Simulation summary

## Pt2Al3 in P-3m1
PBEsol results
unit cell dimension a: 4.207 angstrom
lattice constant c: 5.178 angstrom
theoretical density: 9.856 g/cc
average distance from each atom to its closest neighbor: 2.512 angstrom
minimum first-shell coordination distance d_min of Al: 2.497 angstrom
maximum first-shell bond length around aluminum: 3.041 angstrom
lab value: a = 4.209 Å (hexagonal); Pt2Al3 (phase not stated): density 9.862 g/cm³ (phase stable below 1794 K, X-ray)

## CdInAlO4 in R3m
r2SCAN results
harmonic mean of the directional hole effective masses: 2.662 m_0